Calculated properties

[r2SCAN+rVV10] CaPb₂MgTe₂O₁₂ (space group P-3): volumetric mass density = 6.65 g/cc, ΔE vs. competing phases = 27 meV atom⁻¹, cohesive energy per atom = 4.35 eV per atom
[r²SCAN] NaLi₂VSi₄O₁₂ (space group P-1): volumetric mass density = 2.93 g/cc, ΔE vs. competing phases = 20 meV atom⁻¹, cohesive energy per atom = 5.87 eV per atom
[r²SCAN] AcRu₂Ge₂ (space group I4/mmm): volumetric mass density = 9.64 g/cc, ΔE vs. competing phases = -177 meV atom⁻¹, cohesive energy per atom = 5.48 eV per atom, DOS at the Fermi level = 0.33 per eV per atom
[r²SCAN] Pt₄In (space group P4/mmm): volumetric mass density = 18.59 g/cc, ΔE vs. competing phases = 6 meV atom⁻¹, cohesive energy per atom = 5.37 eV per atom, DOS at the Fermi level = 0.84 per eV per atom